Simulation summary

Formula	Space group	Method	Bandwidth of hyperbolic dispersion [eV]	Chroma	L*	a*	Yellowness (b*)	Minimum plasma energy over polarizations [eV]
CoIrP	F-43m	r²SCAN	0.00	12	79	-1	12	6.73
C54 NbSi2	-	r2SCAN+rVV10	0.00	2	77	1	1	3.17
B2Co3Y	P6/mmm	r²SCAN	0.00	5	77	0.00	5	1.91
Au3Cs4Pt	P2/m	r2SCAN+rVV10	1.36	5	59	4	2	1.03
GeLuPd	P-62m	r²SCAN	0.00	12	78	-1	12	2.99
In4LiPt4	R-3m	r²SCAN	0.00	17	84	1	17	4.79
BaHg3Pb3	R3m	r²SCAN	0.00	3	86	0.00	3	2.60
BaIn2Pb2	C2/m	r²SCAN	0.00	2	83	0.00	-2	3.06
Te4Zr5	I4/m	r²SCAN	0.00	7	71	4	6	2.39
BaSn4Tl	P6/mmm	r2SCAN+rVV10	0.00	1	86	0.00	-1	4.04
AsNiP	P213	r²SCAN	0.00	1	82	-1	0.00	1.65
C3CaGa	P6/mmm	r²SCAN	0.00	6	71	-5	-1	1.81
BaGe5	Imma	r²SCAN	0.77	3	80	1	-3	1.86
YScSe2	P-3m1	r²SCAN	0.00	38	67	8	37	3.29
NiAs-type CuSn	-	r²SCAN	0.00	3	93	-2	3	7.66
Mg2PdSi	F-43m	r²SCAN	0.00	3	78	0.00	-3	3.18